First-principles data

HfO2 in Pca21, -2.4% uniaxial strain along [010], other dimensions held by HSE06@PBE → calculated direct gap Eg,dir 6.497 eV [experimental value: unstrained HfO2 (phase not stated): smallest direct gap 5.9 eV]
TaWMo2 in P2/m, (001) biaxial strain, ε = -1% by DFT (PBE) → average DOS within approximately ±0.2 eV of the Fermi level 0.425 states/eV per atom, average Fermi velocity 7.386 10⁵ m/s, energy difference ΔE with respect to the unstrained lattice 4.452 meV atom⁻¹, average in-plane stress (tensile positive) -4.143 GPa
WMoS4 in P-6m2, +1% uniaxial strain along [11-20] by rev-vdW-DF2 → a 3.171 Å, unit cell dimension c 12.34 Å, theoretical density 6.267 g cm⁻³, average distance from each atom to its closest neighbor 2.410 Å, smallest first-neighbour distance of sulfur 2.407 Å, longest center-to-vertex distance in the S coordination polyhedron 2.421 Å
Sn2Hf3Ge5 in R3m by DFT (PBEsol) → formation energy 0.31 eV/atom